| Crystal | Space group | System | Theory | Bulk modulus B0 [GPa] |
|---|---|---|---|---|
| NaLi4Mg4Zn5BeAl5Te20 | #82 | - | r2SCAN | 38 |
| Pd4Pt4Bi | #139 | - | r2SCAN | 196 |
| ErCo3Si2 | P63/mmc | - | r2SCAN | 188 |
| Na12V4O15(O2) | #6 | - | r2SCAN | 46 |
| CoGa3 | #136 | - | r2SCAN | 114 |
| Nb12NiSi5 | #97 | - | r2SCAN | 202 |
| Lu2Bi2In2S9 | P21/m | - | r²SCAN+rVV10 | 36 |
| YCo3B2 | P6/mmm | no spin | r2SCAN | 221 |
| MgV2O4 | #141 | - | r2SCAN | 177 |
| tetrarooseveltite (bismuth arsenate) | - | - | r²SCAN+rVV10 | 149 |
| ordered Li4Sr1.5Ca1.5Si2N6 | #3 | - | r2SCAN | 102 |
| Y6RuO12 | R-3 | - | r2SCAN | 153 |